- Mo(110), with half a layer of O in threefold hollows (2×1), Cl atom (in Cl3Hf; bonded to Hf, and to 2 Mo of the surface) of the adsorbed product of the step HfCl4 → HfCl3* + Cl*, coverage 0.89 per nm²: RPBE ΔSCF on r²SCAN+rVV10 geometries (remark: not checked against measurements; the product may have lower forms) chemical shift of the chlorine 2p3/2 binding energy relative to chlorine bonded to hafnium in HfCl4 vapour, corrected by adding the work function of the adsorbate-free surface -2.31 eV
- SnO2:Mo (P42/mnm, 4.17% of the Sn sublattice, [Mo] = 1.1×10²¹ cm⁻³), neutral dopants in a periodic supercell, undoped r2SCAN lattice parameters, without SOC: TASK on r²SCAN geometries (remark: the same calculation in HSE06 missed its lab check; other states lie between the host-like edges) theoretical Δ(EC − EV) on doping for the host-like band edges 0.140 eV
- interstitial C near the interface of SiO2 on the polar faces of 4H-SiC, 2.4 Å into the 4H-SiC from interface 2, the C face, (000-1), of 4H-SiC against SiO2, bonded to 2 C at charge +2, bonded to 2 C + 2 Si at charge -2: HSE06 (remark: one site in one model; this method missed its lab check; includes rebonding) Franck–Condon level for +2 → +1 above the valence band top of 4H-SiC 1.86 eV, E_relax after vertical transition (+2 → +1) 0.73 eV, Franck–Condon level for +1 → +2 above the valence band top of 4H-SiC 0.12 eV, E_relax after vertical transition (+1 → +2) 1.00 eV, configuration coordinate displacement ΔQ for the +2/+1 transition 1.4 amu^½ Å
- gas-phase reaction Mo(OEt)6 + NH3 → Mo(NH2)(OEt)5 + EtOH: transition-state theory on r²SCAN-D4//PBE0-D3(BJ) (remark: not checked against measurements; the barrier from the reactants' complex may be much higher) log10(k′/s⁻¹), with k′ the pseudo-first-order rate constant at 100 Pa co-reactant and 200 °C -8.7, log10(k′/s⁻¹), with k′ the pseudo-first-order rate constant at 100 Pa co-reactant and 300 °C -6.9, log10(k′/s⁻¹), with k′ the pseudo-first-order rate constant at 100 Pa co-reactant and 400 °C -5.6
- amorphous oxide with a metal composition of In:Ga:Zn = 1:1:4, O atom (bonded to 1 In and 3 Zn; 3.66 Å from the defect) at an O vacancy holding one H (charge +1; as H on metal; the missing O was bonded to 1 Ga and 2 Zn; nearest metals Zn at 1.9 Å, Ga at 1.9 Å, Zn at 2.3 Å, Zn at 3.5 Å and In at 3.6 Å): r2SCAN (remark: such values missed their lab check; a learned potential made the glass; the sign means little, as η is near 1) ¹⁷O quadrupolar coupling constant C_Q 2.41 MHz, η (EFG) 0.98
- wurtzite Zn0.67Mg0.33O with In on 8.33% of the cation sites and compensating vacancies on 4.17% of the cation sites, stress-free, one quasi-random Zn26Mg16In4O48 cell: r²SCAN+rVV10 (remark: not checked against measurements) thickness-extensional coupling factor squared, k_t² 39.0 %
- H3O⁺-promoted hydrolysis of the Ge–Cl bond of Ge(OH)3-Cl in aqueous acid, 3 extra explicit H2O, [etchant] = 1 M, associative pathway: PBE0-D3(BJ)/SMD//B3LYP-D4 (remark: this method missed its lab check; probably too high, as the hydronium must stay beside the bond) Gibbs free energy of activation ΔG‡ at 25 °C for the greatest climb from the reactants or any previously reached minimum 76.3 kJ mol⁻¹, common logarithm of the transition-state theory (TST) rate per bond per second in 1 molar etchant at 25 °C -0.6
- gas-phase dissociative ionization e⁻ + RuCpCl(CO) → RuCp(CO)⁺ + Cl + 2 e⁻: B2GP-PLYP-D3(BJ)//ωB97X-D3(BJ) (remark: not checked against measurements) 0 K thermochemical threshold energy 10.53 eV
- bare cubic TaN(100), distorted, reaction Mo(CO)6 → Mo(CO)5* + CO*, 1.54 nm² of surface per supercell: r²SCAN+rVV10 (remark: not checked against measurements; a structure isn't fully relaxed; the ideal slab's distortion is peculiar to this cell) adsorbed-product state energy with respect to the isolated reactants -3.17 eV
- V_Hf defect in a suspended 1T-HfS2 monolayer: HSE06 (remark: depends on the cell's size; not checked against measurements) E_f (q = 0) vs. hcp Hf 7.78 eV, formation energy of the neutral defect under Hf-rich conditions 7.78 eV, formation energy of the neutral defect under S-rich conditions 2.46 eV
- the aqueous equilibrium [Al(H2O)6]³⁺ + NCS⁻ ⇌ [Al(NCS)(H2O)5]²⁺ + H2O, ligand, in any protonation state: thiocyanate: ωB97M-V/SMD//B3LYP-D4 with no outer waters (remark: this method missed its lab check; the method's mean absolute error on like measurements is 8.1 log units) log10 of the complex formation constant at 25 °C 7.3, standard reaction free energy ΔG° at 25 °C -41.6 kJ mol⁻¹
- amorphous oxide with a metal composition of In:Ga:Zn = 1:1:2, Zn atom (neighbours O at 1.91, 1.92 and 2.00 Å; H at 1.69 Å; nearest metal In at 3.02 Å; 1.69 Å from the defect) at an O vacancy holding two H (charge 0; as two H on metals; the missing O was bonded to 3 In and 1 Zn; nearest metals In at 2.1 Å, Zn at 2.3 Å, In at 2.5 Å, In at 2.6 Å and Zn at 3.4 Å): LAK on r²SCAN geometries (remark: such values missed their lab check; a learned potential made the glass; includes a lasting rearrangement of the glass) QCC C_Q for Zn-67 34.0 MHz, η (EFG) 0.65